Q: What does PBE0-D3(BJ)/SMD//B3LYP-D4 with no outer waters and a literature proton hydration energy give for the acid dissociation [Au(NH2OH)(H2O)]⁺ ⇌ [Au(NH2OH)(OH)] + H⁺ in water (ligand, in any protonation state: hydroxylamine) (remark: the same calculation in ωB97M-V/SMD missed its lab check; the method's mean absolute error on like measurements is 4.1 log units)?
A: The negative base-10 logarithm of the acid dissociation constant at 25 °C is 3.6.

Task: estimate the PBE0-D3(BJ)/SMD//B3LYP-D4 with no outer waters and a literature proton hydration energy result for the formation of [CeF2(OH)(H2O)5]⁺(aq) from [CeF2(H2O)7]²⁺(aq) with release of H⁺ and H2O into solution (remark: the same calculation in ωB97M-V/SMD missed its lab check; the method's mean absolute error on like measurements is 4.1 log units).
Answer: negative base-10 logarithm of the acid dissociation constant at 25 °C -1.8

Task: estimate the ωB97M-V/SMD//B3LYP-D4 with 12 explicit outer waters result for the aqueous equilibrium [Mn(C2H3O2)(H2O)4]⁺ + H2O ⇌ [Mn(C2H3O2)(OH)(H2O)4] + H⁺ (ligand, in any protonation state: acetate) (remark: this method missed its lab check; the method's mean absolute error on like measurements is 1.6 log units; a structure keeps a stray imaginary mode).
Answer: negative base-10 logarithm of the acid dissociation constant at 25 °C 7.4 and standard Gibbs energy of reaction (ΔrG°) at 25 °C 42.3 kJ mol⁻¹

Task: estimate the r²SCAN-D4/SMD//B3LYP-D4 with no outer waters and a literature proton hydration energy result for the loss of H⁺ and H2O from the neutral complex [Fe(C6H4O2)(H2O)4] to form [Fe(C6H4O2)(OH)(H2O)2]⁻ in water (ligand, in any protonation state: catecholate) (remark: the same calculation in ωB97M-V/SMD missed its lab check; the method's mean absolute error on like measurements is 4.0 log units).
Answer: negative base-10 logarithm of the acid dissociation constant at 25 °C 11.1

Q: What does DLPNO-CCSD(T)/CBS//B3LYP-D4 plus ωB97M-V/SMD solvation with no outer waters and a literature proton hydration energy give for the aqueous protolytic equilibrium [Au(C3H3O4)(H2O)3]²⁺ ⇄ [Au(C3H3O4)(OH)(H2O)2]⁺ + H⁺ (ligand, in any protonation state: malonate) (remark: the same calculation in ωB97M-V/SMD missed its lab check; the method's mean absolute error on like measurements is 4.4 log units)?
A: The negative base-10 logarithm of the acid dissociation constant at 25 °C is -13.0.

Q: What does ωB97M-V/SMD//B3LYP-D4 with 12 explicit outer waters give for the equilibrium [Bi(NH2OH)(H2O)7]³⁺ ⇌ [Bi(NH2OH)(OH)(H2O)5]²⁺ + H2O + H⁺ in aqueous solution (ligand, in any protonation state: hydroxylamine) (remark: this method missed its lab check; the method's mean absolute error on like measurements is 1.6 log units)?
A: The negative base-10 logarithm of the acid dissociation constant at 25 °C is 3.4 and the standard Gibbs energy of reaction (ΔrG°) at 25 °C is 19.7 kJ mol⁻¹.

Task: estimate the LC-ωPBE-D3(BJ)/SMD//B3LYP-D4 with no outer waters and a literature proton hydration energy result for the reaction [Sb(H3SiO4)(OH)2] + H2O ⇌ [Sb(H2SiO4)(OH)2(H2O)]⁻ + H⁺ in aqueous solution (ligand, in any protonation state: silicate) (remark: the same calculation in ωB97M-V/SMD missed its lab check; the method's mean absolute error on like measurements is 4.1 log units).
Answer: negative base-10 logarithm of the acid dissociation constant at 25 °C 15.4

Task: estimate the PBE0-D3(BJ)/SMD//B3LYP-D4 with 12 explicit outer waters result for the aqueous equilibrium [Cr(C2H6O7P2)(H2O)4]⁺ ⇌ [Cr(C2H5O7P2)(H2O)4] + H⁺ (ligand, in any protonation state: 1-hydroxyethane-1,1-diphosphonate) (remark: the same calculation in ωB97M-V/SMD missed its lab check; the method's mean absolute error on like measurements is 2.2 log units).
Answer: negative base-10 logarithm of the acid dissociation constant at 25 °C 4.4

Task: estimate the PBE0-D3(BJ)/SMD//B3LYP-D4 with 12 explicit outer waters result for the aqueous equilibrium [Au(C2H9N2)(OH)]⁺ ⇌ [Au(C2H8N2)(OH)] + H⁺ (ligand, in any protonation state: ethylenediamine) (remark: the same calculation in ωB97M-V/SMD missed its lab check; the method's mean absolute error on like measurements is 2.2 log units).
Answer: negative base-10 logarithm of the acid dissociation constant at 25 °C 8.2

Task: estimate the ωB97M-V/SMD//B3LYP-D4 with 12 explicit outer waters result for the aqueous protolytic equilibrium [Co(C2H3O2)(H2O)5]²⁺ ⇄ [Co(C2H3O2)(OH)(H2O)4]⁺ + H⁺ (ligand, in any protonation state: acetate) (remark: this method missed its lab check; the method's mean absolute error on like measurements is 1.6 log units).
Answer: negative base-10 logarithm of the acid dissociation constant at 25 °C 2.0 and standard Gibbs energy of reaction (ΔrG°) at 25 °C 11.6 kJ mol⁻¹

Q: What does ωB97M-V/SMD//B3LYP-D4 with 12 explicit outer waters give for the reaction [In(C4H4O6)(H2O)4]⁺ + H2O = [In(C4H4O6)(OH)(H2O)4] + H⁺ in water (ligand, in any protonation state: L-tartrate) (remark: this method missed its lab check; the method's mean absolute error on like measurements is 1.6 log units)?
A: The negative base-10 logarithm of the acid dissociation constant at 25 °C is 1.4 and the standard Gibbs energy of reaction (ΔrG°) at 25 °C is 8.0 kJ mol⁻¹.

Task: estimate the ωB97M-V/SMD//B3LYP-D4 with no outer waters and a literature proton hydration energy result for the formation of [Bi(CH3N5)(OH)2(H2O)3]⁺(aq) from [Bi(CH3N5)(OH)(H2O)5]²⁺(aq) with release of H⁺ and H2O into solution (ligand, in any protonation state: 5-aminotetrazolate) (remark: this method missed its lab check; the method's mean absolute error on like measurements is 4.1 log units).
Answer: negative base-10 logarithm of the acid dissociation constant at 25 °C -0.6 and standard Gibbs energy of reaction (ΔrG°) at 25 °C -3.5 kJ mol⁻¹

Q: What does PBE0-D3(BJ)/SMD//B3LYP-D4 with 12 explicit outer waters give for the ionization of [TaO(C2HO4)(C2O4)(H2O)2] in water to its conjugate base [Ta(C2O4)2(OH)2(H2O)]⁻ and H⁺ (ligand, in any protonation state: oxalate) (remark: the same calculation in ωB97M-V/SMD missed its lab check; the method's mean absolute error on like measurements is 2.2 log units)?
A: The negative base-10 logarithm of the acid dissociation constant at 25 °C is -1.8.

Task: estimate the r²SCAN-D4/SMD//B3LYP-D4 with no outer waters and a literature proton hydration energy result for the aqueous equilibrium [Ru(C10H12N2O8)(H2O)]⁻ ⇌ [Ru(C10H12N2O8)(OH)]²⁻ + H⁺ (ligand, in any protonation state: ethylenediaminetetraacetate) (remark: the same calculation in ωB97M-V/SMD missed its lab check; the method's mean absolute error on like measurements is 4.0 log units).
Answer: negative base-10 logarithm of the acid dissociation constant at 25 °C 10.8

Q: What does PBE0-D3(BJ)/SMD//B3LYP-D4 with no outer waters and a literature proton hydration energy give for the aqueous equilibrium [Ru(H2PO4)2(H2O)4]⁺ ⇌ [Ru(H2PO4)2(OH)(H2O)3] + H⁺ (ligand, in any protonation state: phosphate) (remark: the same calculation in ωB97M-V/SMD missed its lab check; the method's mean absolute error on like measurements is 4.1 log units)?
A: The negative base-10 logarithm of the acid dissociation constant at 25 °C is 1.9.

Q: What does LC-ωPBE-D3(BJ)/SMD//B3LYP-D4 with no outer waters and a literature proton hydration energy give for the ionization of [Ta(H3SiO4)2(OH)3(H2O)] in water to its conjugate base [Ta(H3SiO4)2(OH)4]⁻ and H⁺ (ligand, in any protonation state: silicate) (remark: the same calculation in ωB97M-V/SMD missed its lab check; the method's mean absolute error on like measurements is 4.1 log units)?
A: The negative base-10 logarithm of the acid dissociation constant at 25 °C is 3.9.

Q: What does r²SCAN-D4/SMD//B3LYP-D4 with 12 explicit outer waters give for the ionization of [WO2(H3SiO4)2(H2O)2] in water to its conjugate base [WO2(H3SiO4)2(OH)(H2O)]⁻ and H⁺ (ligand, in any protonation state: silicate) (remark: the same calculation in ωB97M-V/SMD missed its lab check; the method's mean absolute error on like measurements is 2.6 log units)?
A: The negative base-10 logarithm of the acid dissociation constant at 25 °C is 3.1.

Task: estimate the PBE0-D3(BJ)/SMD//B3LYP-D4 with 12 explicit outer waters result for the aqueous equilibrium [Au(C2H7NO)(H2O)3]³⁺ ⇌ [Au(C2H6NO)(H2O)2]²⁺ + H2O + H⁺ (ligand, in any protonation state: ethanolamine) (remark: the same calculation in ωB97M-V/SMD missed its lab check; the method's mean absolute error on like measurements is 2.2 log units).
Answer: negative base-10 logarithm of the acid dissociation constant at 25 °C -6.4

Task: estimate the r²SCAN-D4/SMD//B3LYP-D4 with 12 explicit outer waters result for the aqueous equilibrium [Ce(C3H3O4)(OH)(H2O)6]²⁺ ⇌ [Ce(C3H2O4)(OH)(H2O)4]⁺ + 2 H2O + H⁺ (ligand, in any protonation state: malonate) (remark: the same calculation in ωB97M-V/SMD missed its lab check; the method's mean absolute error on like measurements is 2.6 log units).
Answer: negative base-10 logarithm of the acid dissociation constant at 25 °C 0.3

Task: estimate the PBE0-D3(BJ)/SMD//B3LYP-D4 with 12 explicit outer waters result for the ionization of [Au(NO3)(H2O)] in water to its conjugate base [Au(NO3)(OH)]⁻ and H⁺ (ligand, in any protonation state: nitrate) (remark: the same calculation in ωB97M-V/SMD missed its lab check; the method's mean absolute error on like measurements is 2.2 log units).
Answer: negative base-10 logarithm of the acid dissociation constant at 25 °C 4.8

Q: What does ωB97M-V/SMD//B3LYP-D4 with no outer waters and a literature proton hydration energy give for the aqueous equilibrium [Pt(C2O4)(H2O)2] ⇌ [Pt(C2O4)(OH)(H2O)]⁻ + H⁺ (ligand, in any protonation state: oxalate) (remark: this method missed its lab check; the method's mean absolute error on like measurements is 4.1 log units)?
A: The negative base-10 logarithm of the acid dissociation constant at 25 °C is 2.5 and the standard Gibbs energy of reaction (ΔrG°) at 25 °C is 14.3 kJ mol⁻¹.

Task: estimate the PBE0-D3(BJ)/SMD//B3LYP-D4 with no outer waters and a literature proton hydration energy result for the ionization of [Ta(C3H2O4)(C3H3O4)(OH)2(H2O)] in water to its conjugate base [Ta(C3H2O4)(C3H3O4)(OH)3]⁻ and H⁺ (ligand, in any protonation state: malonate) (remark: the same calculation in ωB97M-V/SMD missed its lab check; the method's mean absolute error on like measurements is 4.1 log units).
Answer: negative base-10 logarithm of the acid dissociation constant at 25 °C -4.4

Q: What does PBE0-D3(BJ)/SMD//B3LYP-D4 with 12 explicit outer waters give for the aqueous equilibrium [Ba(C2H5O7P2)(H2O)6]⁻ ⇌ [Ba(C2H4O7P2)(H2O)4]²⁻ + 2 H2O + H⁺ (ligand, in any protonation state: 1-hydroxyethane-1,1-diphosphonate) (remark: the same calculation in ωB97M-V/SMD missed its lab check; the method's mean absolute error on like measurements is 2.2 log units)?
A: The negative base-10 logarithm of the acid dissociation constant at 25 °C is 2.1.

Task: estimate the LC-ωPBE-D3(BJ)/SMD//B3LYP-D4 with no outer waters and a literature proton hydration energy result for the acid dissociation [Mg(H3SiO4)(H2O)5]⁺ ⇌ [Mg(H3SiO4)(OH)(H2O)4] + H⁺ in water (ligand, in any protonation state: silicate) (remark: the same calculation in ωB97M-V/SMD missed its lab check; the method's mean absolute error on like measurements is 4.1 log units).
Answer: negative base-10 logarithm of the acid dissociation constant at 25 °C 14.1